First-principles data

At the DFT (PBEsol) level, FeNiB2 (Pmc2_1) (remark: doubtful) shows a DOS within ~0.2 eV of E_F of 0.218 states/eV per atom. According to DFT (PBE), ordered Zr0.5Ti0.5VN2 (P2/m) ((001)-plane biaxial strain: +2.4%) (remark: doubtful) has a DOS within ~0.2 eV of E_F of 0.590 states/eV per atom, a strain energy of 16.47 meV atom⁻¹ and an average in-plane stress (tensile positive) of 11.18 GPa. According to DFT (LDA), a two-dimensional crystal of tantalum(IV) telluride (TaTe2) (biaxially strained in plane by +4.5%) has a DOS within ~0.2 eV of E_F of 0.925 states/eV per atom, a strain energy of 42.76 meV atom⁻¹ and an avg. in-plane σ_2D (tension > 0) of 4.066 N/m. According to revPBE, ordered Hf0.5Ti0.5N (P4/mmm) ((100)-plane biaxial strain: -1%) has a DOS within ~0.2 eV of E_F of 0.387 states/eV per atom and a mean Fermi velocity ⟨v_F⟩ of 7.736 10⁵ m/s. At the DFT (PBEsol) level, TaW (Cmme) ((100)-plane biaxial strain: +1%) shows a DOS within ~0.2 eV of E_F of 0.716 states/eV per atom, a mean Fermi velocity ⟨v_F⟩ of 5.848 10⁵ m/s, a strain energy of 3.681 meV atom⁻¹ and an average in-plane stress (tensile positive) of 3.778 GPa. According to WC, ordered Mg0.5Cd0.5 (P3m1) (under biaxial strain of +4.5% in the (0001) plane, other dimensions fixed) (remark: doubtful: the k-mesh, or the interpolation on it, may be too coarse) has a DOS within ~0.2 eV of E_F of 0.442 states/eV per atom. According to DFT (PBEsol), NbMoPt2 (Pm) ((001)-plane biaxial strain: +2%) has a DOS within ~0.2 eV of E_F of 0.885 states/eV per atom, a strain energy of 15.08 meV atom⁻¹ and an average in-plane stress (tensile positive) of 7.817 GPa. According to DFT (PBEsol), Pd5PbSi (R3m) (in the unit cell of Pd5PbGe) has a DOS within ~0.2 eV of E_F of 0.504 states/eV per atom.